1. [Hf(C2H3NO2)(OH)4]2− in water, octahedral, singlet, ligand bound by 1 O on N and 1 carbonyl O; ligand, in any protonation state: acetohydroxamate: B3LYP-D4/C-PCM with 12 explicit outer waters mean bond length from Hf to the ligand's O on N 2.116 Å, mean interatomic distance from Hf to the ligand's carbonyl O 2.208 Å, mean Hf–O(hydroxido) bond length 2.095 Å, number of hydrogen bonds donated to outer-sphere water molecules 4, hydrogen-bond number NHB (donor: outer waters, acceptor: solute) 10